Calculated properties

[PET-OMat-S (machine-learned potential)] Y₅Te in P4/mmm: modulus of rigidity (Hill average) = 20.42 GPa, VRH-averaged elastic modulus E = 52.70 GPa, elastic constant C11 = 79.52 GPa, elastic constant C12 = 22.91 GPa, elastic constant C13 = 35.55 GPa, elastic constant C33 = 42.85 GPa
[r2SCAN] Na₂H₄AlO₄Cl in P4/nmm, V_Cl× center, 48-atom cell: total spin moment ms of the cell = 1 μB, largest atomic spin magnetic moment = 0.019 μB
[rev-vdW-DF2] Pd₃Ta(100) in Pmmn, 11.3 Å film: WF = 4.97 eV
[PET-OMAD-S (machine-learned potential)] Zn₄CdSe₄Te in I4̄m2: lowest optical phonon frequency at Γ (imaginary shown as negative) = 41.62 cm^-1
[BEEF-vdW] SrMg2InSn in I4mm, (100) surface, 9.3 Å film (remark: doubtful: the k-mesh, or the interpolation on it, may be too coarse): WF = 3.66 eV
[PBEsol] NbTi₂C₂N(110) in I4mm, 13.0 Å film: surface formation energy = 1.62 J/m2
[HSE06] ScPdIn2 in C2/m (remark: doubtful: it includes the strain energy of another functional's geometry): formation energy = -0.68 eV atom⁻¹
[HSE06] In₅P₃As₂ in C2/m, Sn_P center (site 2 of 2), 1 in 9: density of states within about 0.4 eV of the Fermi energy = 0.387 states/eV per atom
[r2SCAN] Rh₁₄FeMo in P4/mmm (remark: doubtful): lattice constant a = 5.387 Å, lattice constant c = 7.586 Å
[vdW-DF-C09] AlCu₅AgPt(112̄0) in R3m, 8.3 Å film: WF = 4.75 eV
[PET-MAD-S 1.6 (machine-learned potential)] Tl₅Br₄I(110) in I4/mmm, 6.6 Å film: surface formation energy = 0.07 J/m2
[PBEsol] rutile RuO₂(100), 4.5 Å film: density of states within about 0.2 eV of the Fermi energy = 0.937 states/eV per atom
[PBEsol] CuYSrS₃ in P2₁/m: theoretical widest DOS gap near the Fermi level EF = 0.640 eV, theoretical HOMO-LUMO energy gap ΔEHL = 0.640 eV
[HSE06] AlZn₈Pt₆ in R3̄: density of states within about 0.4 eV of the Fermi energy = 0.316 states/eV per atom
[r2SCAN] PdPtSc₂, thin film exposing the (110) face, about 9 Å thick: WF = 3.65 eV
[r2SCAN] Ir₇Y₄Ge₆ in Im3̄m, Irᵢ× center, 34-atom cell, from the pure elements: E_f = 3.92 eV